With rev-vdW-DF2, we obtain for the acetylacetonate species Zn(C2H5)(acac) adsorbed on the (111) face of rhodium (acac: acetylacetonate) a nearest-neighbour Zn_ads–Rh_surf distance of 2.52 Å, a nearest-neighbour C_ads–Rh_surf distance of 2.18 Å, a nearest-neighbour O_ads–Rh_surf distance of 2.13 Å, an intra-adsorbate Zn–C bond length of 2.33 Å, a maximum C-C bond length within the adsorbate of 1.52 Å and a longest Zn–O bond in the adsorbed species of 2.14 Å.